First-principles data

B3LYP-D4/C-PCM run on wet chemical oxidation of the In-As bond in InAs (cluster model In(OH)2(H2O)-AsH2) by aqueous Br2, 3 further explicit waters, etchant at 1 mol/L, multistep oxidation (remark: this method missed its lab check; another path, with a much lower barrier, may be taken instead; rough, as its top isn't a saddle; the metal has fewer neighbors than in many solids, so may react far more easily than its film; the metal may hold too few waters; ωB97M-V's barriers on metals are below measured ones) finished: ΔG at 25 °C from the lower to the upper of the two points defining the ωB97M-V barrier = -3.4 kJ/mol